Calculations on C5H7N3OS2 (space group P-1) with r2SCAN+rVV10 yield a mean Bader basin volume (C) of 8.2 Å³, a mean Bader basin volume (H) of 5.4 Å³, a mean Bader basin volume (O) of 16.2 Å³, a mean Bader basin volume (N) of 13.6 Å³ and a mean Bader basin volume (S) of 23.8 Å³. With r2SCAN, we obtain for Nb2PdPt9 (space group P4/mmm) a mean Bader basin volume (Nb) of 11.4 Å³, a mean Bader basin volume (Pd) of 14.3 Å³ and a mean Bader basin volume (Pt) of 16.5 Å³. With r2SCAN+rVV10, we obtain for Rb4K2BiSb (space group P-6m2) a mean Bader basin volume (Rb) of 36.1 Å³, a mean Bader basin volume (K) of 28.2 Å³, a mean Bader basin volume (Bi) of 84.0 Å³ and a mean Bader basin volume (Sb) of 81.3 Å³. With r2SCAN+rVV10, we obtain for K3CePu2Se6 (space group C2/m) a mean Bader basin volume (K) of 21.6 Å³, a mean Bader basin volume (Ce) of 21.4 Å³, a mean Bader basin volume (Pu) of 21.9 Å³ and a mean Bader basin volume (Se) of 39.1 Å³. With r2SCAN, we obtain for Sc2Pd2Ga (space group Immm) a mean Bader basin volume (Sc) of 11.7 Å³, a mean Bader basin volume (Pd) of 23.7 Å³ and a mean Bader basin volume (Ga) of 19.7 Å³. With r2SCAN, we obtain for Sc6Mg5Ge (space group Cmmm) a mean Bader basin volume (Sc) of 17.0 Å³, a mean Bader basin volume (Mg) of 22.7 Å³ and a mean Bader basin volume (Ge) of 38.2 Å³. With r2SCAN, we obtain for Ca5V3O12(O2) (space group P6_3/m) a mean Bader basin volume (Ca) of 12.1 Å³, a mean Bader basin volume (V) of 7.4 Å³ and a mean Bader basin volume (O) of 14.9 Å³. Calculations on Ca2YbCu2O4Cl2 (space group I4/mmm) with r2SCAN+U yield a mean Bader basin volume (Ca) of 12.5 Å³, a mean Bader basin volume (Yb) of 12.5 Å³, a mean Bader basin volume (Cu) of 10.0 Å³, a mean Bader basin volume (O) of 11.8 Å³ and a mean Bader basin volume (Cl) of 27.1 Å³. With r2SCAN, we obtain for K2ScSi4O10F (space group I4/m) a mean Bader basin volume (K) of 19.8 Å³, a mean Bader basin volume (Sc) of 8.2 Å³, a mean Bader basin volume (Si) of 2.8 Å³, a mean Bader basin volume (O) of 18.0 Å³ and a mean Bader basin volume (F) of 14.9 Å³. With r2SCAN, we obtain for Li2BaSi (space group Pmmn) a mean Bader basin volume (Li) of 4.1 Å³, a mean Bader basin volume (Ba) of 33.5 Å³ and a mean Bader basin volume (Si) of 57.2 Å³. Calculations on NiPd3Ga2 (space group Ibam) with r2SCAN yield a mean Bader basin volume (Ni) of 11.9 Å³, a mean Bader basin volume (Pd) of 16.8 Å³ and a mean Bader basin volume (Ga) of 11.8 Å³. Calculations on Mg2Ni2Al3 (space group C2/m) with r2SCAN yield a mean Bader basin volume (Mg) of 6.3 Å³, a mean Bader basin volume (Ni) of 29.0 Å³ and a mean Bader basin volume (Al) of 12.4 Å³.